* clean mixed-dimer InP(001)-2×4, reaction SbH3(g) → SbH2* + H* (dissociative adsorption; SbH2 goes to the In atom and H to the P atom) at the two atoms of one dimer (bare In and bare P), 2.77 nm² cell: RPBE//r²SCAN+rVV10 (remark: r2SCAN+rVV10 missed its lab check on barriers) energy barrier relative to the adsorbed reactants 0.57 eV, TS energy relative to isolated reactants 0.56 eV, reverse barrier 1.44 eV
* NiSi [Pnma], substitutional Be impurity at the Si site (Be(Si)), rich limits set by the pure elements or spontaneous vacancies, ignoring other compounds: RPBE on r²SCAN geometries (remark: not checked against measurements) solution energy of Be under Ni-rich conditions, relative to bulk Be -0.57 eV, solution energy of Be under Si-rich conditions, relative to bulk Be 0.35 eV
* gas-phase ion-pair formation e⁻ + SbMe2(NHtBu) → SbMe(NHtBu)⁺ + CH3⁻ + e⁻: PBE0-D3(BJ)//ωB97X-D3(BJ) (remark: not checked against measurements) thermochemical threshold at 0 K 8.79 eV
* indium zinc oxide (amorphous, 5 In per 1 Zn), In atom (with a share of the trapped electrons; neighbours O at 2.10, 2.25, 2.25, 2.44 and 2.44 Å; nearest metal In at 2.78 Å; 3.85 Å from the defect) at interstitial H (charge -1; as a hydroxyl; nearest metals In at 2.7 Å, In at 2.7 Å, In at 2.9 Å, In at 3.3 Å and In at 3.3 Å): HSE06 on r²SCAN geometries (remark: such values missed their lab check, which had only other elements; a learned potential made the glass; metals trap two of the electrons, and in HSE06 such forms are almost never as stable as charge +1; includes a lasting rearrangement of the glass) ¹¹⁵In NQCC (C_Q) -286 MHz, asymmetry parameter of the nuclear quadrupole interaction 0.47
* otherwise H-covered Si(110), band of the symmetric B-H stretch of BH2 bonded to two Ge (one mode per cell) at the reacting site after the step B2H6(g) → BH3* + BH3(g) (at two bonded surface atoms (bare Ge and bare Ge)), 1.3 nm² cell: GGA-PBEsol (remark: not checked against measurements; the product may have lower forms; rough, from few k-points) in-plane IR intensity per cell (x + y) 2.0 km/mol
* 4H-CSi, S–vacancy defect pair (S(C)–V(C)), in its lowest form at each charge: HSE (remark: not checked against measurements) ΔV_rel (q = +1, E_F = E_V) 7.3 Å³, defect relaxation volume in charge state +1 at E_F = E_CBM 7.6 Å³, gradient of formation energy against tensile biaxial strain, (001) plane, charge +1, p-type limit (E_F at VBM) -61 meV/%, lowest slope of formation energy vs. tensile strain among defect orientations, uniaxial stress along [100], charge +1, Fermi level at the valence band maximum -140 meV/%, formation energy change per unit tensile strain under [100] uniaxial stress, highest value over orientations, q = +1, E_F at the valence band maximum 34 meV/%
* rhombohedral Bi2Te3, Ag in an interstitial position (Ag(i)): HSE06 + a hydrogenic model with r²SCAN's band mass (remark: a lower state may be missing; spin-orbit coupling matters here, and is left out; less sure for a partly filled d or f shell; this method missed its lab check) (0/+) level relative to the valence band maximum 0.86 eV, (0/+) level's depth below the conduction band minimum 0.00 eV
* GaP (F-43m) with S on 3.12% of the P sites (7.7×10²⁰ cm⁻³), periodic array of neutral dopants, at the undoped r2SCAN lattice, no spin-orbit coupling: LAK on r²SCAN geometries (remark: the same calculation in HSE06 missed its lab check) optical effective mass of the undoped host in the rigid-band approximation at the same electron concentration 0.443 m_e, unscreened intraband plasma energy ħω_p of the dopant-free host with the Fermi level rigidly shifted to the same electron density 1.55 eV
* gaseous Pt(CO)2(py), name: dicarbonyl(pyridine)platinum: ωB97M-V//ωB97X-D3(BJ) (remark: not checked against measurements) vertical IP 7.85 eV, adiabatic ionisation potential (AIP) 6.89 eV, vertical first electron affinity 0.15 eV, adiabatic electron affinity for forming the anion as weakly bound fragments 0.63 eV, anion vertical detachment energy (anion consists of loosely bound fragments) 1.32 eV
* bare Mo(110), O atom (bonded to C and Ti, and to Mo of the surface; one of 2 alike) of intact adsorbed Ti(OiPr)4, coverage 0.65 per nm²: r²SCAN ΔSCF on r²SCAN+rVV10 geometries (remark: its lab check passed, but had no case like this) E_B(O 1s) (E_F = 0, calibrated to one experimental line) 531.68 eV
* amorphous In-Ga oxide (In:Ga = 1:1), O atom (bonded to 3 In and 1 Ga; 3.74 Å from the defect) at an O vacancy (charge 0; the missing O was bonded to 3 In and 1 Ga; nearest metals Ga at 1.6 Å, In at 2.1 Å, In at 2.6 Å, In at 2.6 Å and Ga at 3.6 Å): r²SCAN (remark: such values missed their lab check; a learned potential made the glass) ¹⁷O QCC (C_Q) -1.62 MHz, asymmetry parameter of the nuclear quadrupole interaction 0.66
* clean W(110), band of the twist of CH2 bonded to C and Ru (mixed with the rock of CH2 bonded to C and Ru; 2 modes per cell) at the reacting site after the step Ru(dmbd)(CO)3 → Ru(dmbd)(CO)2* + CO* (dmbd = 2,3-dimethylbutadiene), 1.1 nm² cell: r²SCAN+rVV10 (remark: the product may have lower forms) relative contribution of the named vibration to the band 60 %